DFT results

[DFT-HSE06] fluorite CaF2, complex formed by a Ca vacancy defect and Na substituting for Ca (remark: the host may rearrange around Na_Ca–v_Ca(0)): spin magnetic moment in the 0 charge state = 1 Bohr magnetons
[DFT-HSE06] Si2N2O (space group Cmc21), P on Si's site: spin magnetic moment in the +1 charge state = 0 Bohr magnetons, spin magnetic moment in the -1 charge state = 0 Bohr magnetons